First-principles data

Compound; Space group; Theory; Exfoliation energy normalised by in-plane area [meV Å⁻²]
SnSe2 (tin(IV) selenide); R-3m; r²SCAN+rVV10; 17.1
PtSeS; P3m1; r²SCAN+D4; 21.4